Computed values

compound, symmetry, method, ΔH_f [eV atom⁻¹]
TiZnAl17As19, P1, r²SCAN+rVV10, -0.57